Computed values

crystal; space group; system; functional; ΔE_sub [eV]
Ta2NbC3; P-3m1, No. 164; substitutional vanadium on the Nb site, 1 in every 4 substituted; r2SCAN; 0.53